Calculated properties

In(101) on SrMoO4(001) (scheelite structure) was studied in r²SCAN+rVV10 with HSE06 band edges, where its electron barrier equals 0.77 eV.

Bi on Ge(111) was studied in r²SCAN with HSE06 band edges, where its electron barrier equals 0.63 eV and its hole barrier equals 0.03 eV.